First-principles data

Pd (Fm-3m), Ir substituting for Pd, 1 in 27 by DFT (PBEsol) -> substitutional energy 0.5 eV
IrPtSi2 (Pmn21), As substituting for Si (site 1 of 2), 1 in 16 by DFT (PBE) -> substitutional energy 1.3 eV
Ga2Al2As3Sb (Pmm2, No. 25), point defect Se(Sb), 1 in 4 by DFT (PBE) (remark: doubtful: it includes the strain energy of another functional's geometry) -> substitutional energy -0.4 eV
Ga5AlSb6 (P1, No. 1), point defect Mg(Ga) (site 5 of 5), 1 in 10 by optB88-vdW (remark: doubtful: it includes the strain energy of another functional's geometry) -> substitutional energy 0.1 eV
baddeleyite-type TaNO, point defect F(O), 1 in 8 by SCAN (remark: doubtful: it includes the strain energy of another functional's geometry) -> substitutional energy 0.7 eV
α-silicon nitride, point defect C(N) (site 2 of 4), 1 in 16 by SevenNet-l3i5 (machine-learned potential) -> substitutional energy 3.5 eV
Cs2PtC2 (P-3m1, No. 164), point defect Ir(Pt), 1 in 6 by DFT (PBEsol) (remark: doubtful) -> substitutional energy 1.8 eV
β-indium monoselenide (P63/mmc, No. 194), point defect I(Se), 1 in 16 by SevenNet-0+D3(BJ) (machine-learned potential) -> substitutional energy -0.1 eV
2H-WSSe (P63mc, No. 186), point defect Br(Se), 1 in 8 by MACE-MPA-0+D3(BJ) (machine-learned potential) -> substitutional energy 0.5 eV
InGaAl2O6 (R3, No. 146), point defect Sn(In), 1 in 4 by SevenNet-0+D3(BJ) (machine-learned potential) -> substitutional energy 0.4 eV
MgTiO3 (C2/m), P substituting for O (3-fold site), 1 in 18 by DFT (PBE) (remark: doubtful: it includes the strain energy of another functional's geometry) -> substitutional energy 7.0 eV
PdTeSe (P3m1, No. 156), point defect P(Se), 1 in 9 by PET-OMAD-S (machine-learned potential) -> substitutional energy 0.5 eV
ordered AlP0.5As0.5 (P-4m2, No. 115), point defect Te(P), 1 in 8 by DFT-LDA (remark: doubtful: it includes the strain energy of another functional's geometry) -> substitutional energy 1.3 eV
TiMoTe4 (P-6m2, No. 187), point defect Sc(Mo), 1 in 4 by rev-vdW-DF2 (remark: doubtful) -> substitutional energy -0.7 eV
strontium lanthanum gallate (I4mm, No. 107), point defect Si(Ga), 1 in 5 by DFT (PBEsol) -> substitutional energy -0.9 eV
L10 NiCu, point defect Mo(Cu), 1 in 16 by PET-OMat-S (machine-learned potential) -> substitutional energy -0.4 eV